Simulation summary

- AlB2-type TiB2 [P6/mmm], +2% biaxial strain in the (0001) plane: PET-OMat-S (machine-learned potential) strain energy per atom 13.90 meV atom⁻¹, average of the two in-plane principal stresses (tension taken as positive) 12.51 GPa
- Mg3Sb2 (magnesium antimonide) [#164], -3% biaxial strain in the (0001) plane: DFT-PBEsol strain energy per atom 16.06 meV atom⁻¹, average of the two in-plane principal stresses (tension taken as positive) -3.479 GPa
- CuAu-ordered Ga0.5Al0.5N [#115], +0.8% biaxial strain in the (001) plane: PET-OMat-S (machine-learned potential) strain energy per atom 1.212 meV atom⁻¹, average of the two in-plane principal stresses (tension taken as positive) 2.151 GPa
- Li3As (lithium arsenide) [#194], +3% uniaxial strain along [0001]: RPBE strain energy per atom 3.679 meV atom⁻¹, applied uniaxial stress (σ > 0 for tension) 2.172 GPa
- GeSi3 [P-4m2], -2.4% biaxial strain in the (001) plane, other dimensions held: DFT (r2SCAN) strain energy per atom 17.07 meV atom⁻¹, average of the two in-plane principal stresses (tension taken as positive) -5.761 GPa
- B2 CoAl [Pm-3m], +2.25% uniaxial strain along [110], other dimensions held: EAM (force field) strain energy per atom 5.316 meV atom⁻¹, applied uniaxial stress (σ > 0 for tension) 6.842 GPa
- α-GeTe [R3m], -3% biaxial strain in the (0001) plane, other dimensions held: DFT (r2SCAN) strain energy per atom 19.77 meV atom⁻¹, average of the two in-plane principal stresses (tension taken as positive) -3.963 GPa
- MgO [Fm-3m], +2.25% shear strain between [001] and [110]: r2SCAN+rVV10 strain energy per atom 2.305 meV atom⁻¹, shearing stress 3.580 GPa
- GaBAs2 [#115], +1.2% biaxial strain in the (001) plane: DFT (r2SCAN) strain energy per atom 2.991 meV atom⁻¹, average of the two in-plane principal stresses (tension taken as positive) 2.197 GPa
- 3C-SiC [F-43m], -2% uniaxial strain along [110]: EDIP (force field) strain energy per atom 5.157 meV atom⁻¹, applied uniaxial stress (σ > 0 for tension) -8.019 GPa
- fluorite-type CoSi2 [Fm-3m], -2% uniaxial strain along [001]: PET-OMat-S (machine-learned potential) strain energy per atom 3.049 meV atom⁻¹, applied uniaxial stress (σ > 0 for tension) -3.830 GPa
- hcp magnesium [#194], +3% biaxial strain in the (0001) plane, other dimensions held: MEAM (force field) strain energy per atom 10.44 meV atom⁻¹, average of the two in-plane principal stresses (tension taken as positive) 2.217 GPa
- Na [Im-3m], +1% biaxial strain in the (110) plane, other dimensions held: EAM (force field) strain energy per atom 0.414 meV atom⁻¹, average of the two in-plane principal stresses (tension taken as positive) 0.164 GPa
- rhombohedral BTO, +1% biaxial strain in the (0001) plane: PET-OMAD-S+D3(BJ) (machine-learned potential) strain energy per atom 2.590 meV atom⁻¹, average of the two in-plane principal stresses (tension taken as positive) 3.257 GPa
- β-lithium aluminide, -3% uniaxial strain along [111]: DFT (r2SCAN) strain energy per atom 6.187 meV atom⁻¹, applied uniaxial stress (σ > 0 for tension) -4.481 GPa
- w-indium nitride, -0.8% biaxial strain in the (0001) plane: DFT-PBE strain energy per atom 1.517 meV atom⁻¹, average of the two in-plane principal stresses (tension taken as positive) -1.900 GPa
- Mg2Si (magnesium silicide) [#225], -0.8% biaxial strain in the (001) plane: DFT (LDA) strain energy per atom 1.179 meV atom⁻¹, average of the two in-plane principal stresses (tension taken as positive) -1.147 GPa
- ordered ZnS0.5Se0.5 [#156], +1.6% biaxial strain in the (0001) plane, other dimensions held: SevenNet-0 (machine-learned potential) strain energy per atom 4.987 meV atom⁻¹, average of the two in-plane principal stresses (tension taken as positive) 2.199 GPa
- rock-salt BaSe [Fm-3m], +0.5% biaxial strain in the (001) plane: r2SCAN+D4 strain energy per atom 0.507 meV atom⁻¹, average of the two in-plane principal stresses (tension taken as positive) 0.488 GPa
- lonsdaleite silicon, +1.5% uniaxial strain along [11-20]: DFT-PBE strain energy per atom 2.299 meV atom⁻¹, applied uniaxial stress (σ > 0 for tension) 2.393 GPa
- CaF2 (calcium fluoride) [#225], +3% biaxial strain in the (001) plane: DFT (LDA) strain energy per atom 13.96 meV atom⁻¹, average of the two in-plane principal stresses (tension taken as positive) 5.565 GPa
- Zn2STe [P-4m2], +3% biaxial strain in the (001) plane: MACE-MPA-0 (machine-learned potential) strain energy per atom 8.459 meV atom⁻¹, average of the two in-plane principal stresses (tension taken as positive) 1.733 GPa
- AlBAs2 [#115], +1% uniaxial strain along [100]: MACE-MPA-0 (machine-learned potential) strain energy per atom 0.596 meV atom⁻¹, applied uniaxial stress (σ > 0 for tension) 1.042 GPa
- C (carbon) [#227], +1.6% uniaxial strain along [001]: DFT-PBEsol strain energy per atom 3.719 meV atom⁻¹, applied uniaxial stress (σ > 0 for tension) 16.49 GPa